[hybrid DFT (HSE06)] interstitial H near the interface of HfSiO4 on Si(001), 0.2 Å into the amorphous HfSiO4 from interface 2, the lower (001) face of Si against HfSiO4, bonded to 2 Si at charge +1, bonded to 1 Si at charge -1 (remark: one site in one model; this method missed its lab check): transition level above valence band of amorphous HfSiO4 (0/-1) = 4.04 eV, transition level below conduction band of amorphous HfSiO4 (0/-1) = 1.86 eV